DFT results

Within DFT-LDA, In2AgCuS2Se2 in P1 (remark: doubtful: the gap is so narrow that the bands may be crossed or inverted) is found to have a calculated band gap of 0.0 eV.
Within r2SCAN meta-GGA, RbScTe2 in R3m is found to have a calculated band gap of 1.2 eV.
AlIn4Sb5 in I-4m2 was studied in HSE06 hybrid DFT, where its calculated band gap equals 0.6 eV.
CsHO in Cmc21 (-1.5% biaxial strain in the (001) plane) was studied in DFT (PBEsol), where its calculated band gap equals 3.9 eV.
Within r2SCAN50, Mg3S2Se in Immm is found to have a calculated band gap of 5.8 eV.
MgCd2HgO4 in Cmmm was studied in TASK, where its calculated band gap equals 0.5 eV.
Cd7S2Se3Te2 in R3m was studied in HSE06 hybrid DFT, where its calculated band gap equals 0.8 eV.
wurtzite AlN in P63mc was studied in GW (G0W0@HSE06), where its calculated band gap equals 6.3 eV. As measured, AlN (P63mc) has a band gap of 6.2 eV (adamantine, 300 K).
InAlSe2 in C2/c was studied in r2SCAN meta-GGA, where its calculated band gap equals 0.6 eV.
Al6PAs5 in C222 was studied in B1WC, where its calculated band gap equals 2.1 eV.
wurtzite zinc selenide (+2% biaxial strain in the (11-20) plane) was studied in evGW0@r2SCAN, where its calculated band gap equals 2.6 eV. In the lab, unstrained ZnSe (wurtzite, P63mc) shows a band gap of 2.8 eV.
Within r2SCAN+rVV10, tetragonal perovskite barium metaplumbate (+2% biaxial strain in the (100) plane, other dimensions held) is found to have a calculated band gap of 0.2 eV.
VCdMgO4 in Cm was studied in HSE06 hybrid DFT, where its calculated band gap equals 3.1 eV.
FeLiF6 in R-3 (on the lattice of LiOsF6) was studied in DD-PBE0, where its calculated band gap equals 5.7 eV.
barium antimonate (BaSb2O6) in P4/mmm (-1% biaxial strain in the (001) plane) was studied in HSE06 hybrid DFT (remark: doubtful), where its calculated band gap equals 0.9 eV.
Al3CoAg2 in P4/mmm (on the lattice of Ir2CoAl3) was studied in HISS, where its calculated band gap equals 0.0 eV.
Ag2Ca in Imma (-3% biaxial strain in the (010) plane) was studied in DFT-LDA, where its calculated band gap equals 0.0 eV.
Within HISS, AlB4N4P in R3m is found to have a calculated band gap of 0.9 eV.
CsBr2 in C2/m was studied in HSE06 hybrid DFT, where its calculated band gap equals 3.1 eV.
Within B1WC, La2SrSe4 in Fd-3m is found to have a calculated band gap of 3.2 eV.
Within r2SCAN meta-GGA, ScCuGe in P-62m is found to have a calculated band gap of 0.0 eV.
In3B2NP4 in R3m was studied in HSE06 hybrid DFT, where its calculated band gap equals 0.0 eV.
Within DD-RSH-CAM, aluminum arsenide (AlAs) (-1.5% biaxial strain in the (001) plane) is found to have a calculated band gap of 2.0 eV. In experiments on unstrained AlAs (zinc blende, F-43m), the band gap is 2.2 eV (300 K).
Pd3Au in I4/mmm was studied in HSE06 hybrid DFT, where its calculated band gap equals 0.0 eV.